Computed values

α-quartz SiO₂(0001) with initially 9.7 Q2 silanols (OH groups) per nm², after 4.2 HCl per nm² have adsorbed, 1.44 nm² cell by r²SCAN+rVV10 => highest occupied state of the slab relative to the vacuum level -8.37 eV, vacuum-aligned CBM energy of the slab -2.63 eV